DFT results

- porous organosilicate glass (SiCOH) with two methyl groups to three Si (modelled as Si27C18O45H54), one NO molecule, at one cell's lowest site, centred 2.9 Å from the nearest atom of the undisturbed glass, closest contact O to H 2.90 Å: r2SCAN on r2SCAN+rVV10 geometries (remark: not checked against measurements; the glass is a bond-switching model; the search can miss sites where the gas takes an electron or reacts) E_sol (vs. free gas, < 0 if bound) -0.10 eV
- tetragonal Ta₄N₅ [I4/m, tetragonal], Os at the N position, most stable of the symmetry-inequivalent sites, chemical-potential limits from the pure elements or the onset of spontaneous vacancies, other compounds neglected: RPBE on r2SCAN geometries (remark: not checked against measurements) solution energy of Os under Ta-rich conditions, relative to bulk Os 2.99 eV, solution energy of Os under N-rich conditions, relative to bulk Os 4.40 eV
- hexagonal pentatitanium trisilicide (Ti₅Si₃) [P6₃/mcm, hexagonal], In interstitial defect: optB86b-vdW on r2SCAN geometries (remark: not checked against measurements; it pushes an atom of Si off its site) solution energy of In relative to bulk In 1.65 eV
- trigonal tungsten semicarbide (W₂C) [P-31m, trigonal], V_C–O complex, most favorable of the nonequivalent C sites, O surrounded by 4 W and 2 C, counting the cost of creating the vacancy, O supplied by H₂O with H₂ evolution, C chemical potential from its elemental phase: PBEsol on rescaled r2SCAN geometries (remark: not checked against measurements) solution energy E_sol excluding zero-point energy 1.68 eV, solution energy including r2SCAN zero-point energy 1.50 eV
- cubic ruthenium monosilicide (RuSi) [Pm-3m, cubic], Re at the Ru position: DFT (r2SCAN) (remark: not checked against measurements) defect formation energy of dissolved Re, chemical potentials fixed by bulk Re and bulk Ru 0.67 eV
- added Sb atom in a-Ta₄₀W₃₅Si₂₅, inserted into the largest voids, then relaxed, average over sites: RPBE on r2SCAN geometries (remark: not checked against measurements; a learned potential made the glass; an estimate, as the glass settled further at some sites) solution energy referenced to bulk Sb 1.88 eV
- RuAl [Pm-3m], interstitial Br, most stable site, Br next to 2 Al and 4 Ru, host Al displaced off the lattice sites, Br taken from HBr with release of H2: r2SCAN+rVV10 on rescaled r2SCAN geometries (remark: not checked against measurements; the small cell strains the interstitial, raising its energy) solution energy E_sol excluding zero-point energy 7.37 eV, solution energy including r2SCAN zero-point energy 7.39 eV
- PtAl2 [Fm-3m], B trapped at a vacancy of Pt, B next to 8 Al, including the vacancy's formation, B taken from B2H6 with release of H2, removed Pt referred to the pure element: r2SCAN+rVV10 on rescaled r2SCAN geometries (remark: not checked against measurements) solution energy E_sol excluding zero-point energy 2.67 eV, solution energy including r2SCAN zero-point energy 2.30 eV
- vitreous Ta₃N₅, one N2 molecule, lowest-energy interstitial site of one cell, centre 2.44 Å from the nearest pristine host atom, shortest contact with the host N···Ta 2.23 Å: r2SCAN on r2SCAN+rVV10 geometries (remark: not checked against measurements; a learned potential made the glass; bonds of the glass change; for the intact gas, which may also react with the glass) E_sol (vs. free gas, < 0 if bound) 2.08 eV
- hexagonal vanadium disilicide (VSi₂) [P6₂22, hexagonal], V_Si–N complex, N coordinated by 1 Si and 3 V, vacancy formation energy included, N from NH₃ releasing H₂, removed Si referenced to elemental Si: RPBE on rescaled r2SCAN geometries (remark: not checked against measurements) solution energy E_sol excluding zero-point energy 3.65 eV, solution energy including r2SCAN zero-point energy 3.23 eV
- cubic zirconium mononitride (ZrN) [Fm-3m, cubic], Be at the Zr position, chemical potentials bounded by the elemental phases or spontaneous vacancy formation, competing compounds not considered: PBEsol on r2SCAN geometries (remark: not checked against measurements) solution energy of Be under Zr-rich conditions, relative to bulk Be 2.80 eV, solution energy of Be under N-rich conditions, relative to bulk Be -0.17 eV
- WC [P-6m2], interstitial Be: PBEsol on r2SCAN geometries (remark: not checked against measurements) solution energy of Be relative to bulk Be 0.73 eV
- added Hf atom in a-Si₃N₄, q = 0, average of the lowest-energy sites of the cells: DD-PBE0 on r2SCAN geometries (remark: not checked against measurements; a learned potential made the glass; the guest binds to a flaw of the glass in some cells) solution energy relative to an isolated Hf atom -6.78 eV
- added Co atom in a-Y₂Si₂O₇, total charge +2, EF halfway between the band edges, sample mean over cells with the metal at each cell's lowest-energy site: DD-PBE0 on r2SCAN geometries (remark: not checked against measurements; a learned potential made the glass) solution energy relative to an isolated Co atom -3.64 eV
- Nb4N3 [I4/mmm], H trapped at a vacancy of Nb, the lowest of the inequivalent Nb sites, H next to 5 Nb, including the vacancy's formation, H taken from H2 gas, removed Nb referred to the pure element: PBEsol on rescaled r2SCAN geometries (remark: not checked against measurements) solution energy E_sol excluding zero-point energy 1.20 eV, solution energy including r2SCAN zero-point energy 1.21 eV
- an extra Nb atom in hydrogenated amorphous silicon carbonitride (SiCN:H) with 39% H, charge +1, Fermi level at mid-gap, mean over cells' lowest sites: PBEsol on r2SCAN geometries (remark: not checked against measurements; the glass is a bond-switching model; this method may prefer other sites) solution energy referenced to bulk Nb 2.83 eV, solution energy relative to an isolated Nb atom -4.87 eV